Computed values

Calculations on VZrC₂ [R3̄m, rhombohedral] with GGA-PBEsol yield a formation enthalpy of -0.63 eV per atom.
With GGA-PBEsol, we obtain for TiNbC [R3m, rhombohedral] a formation enthalpy of -0.61 eV per atom.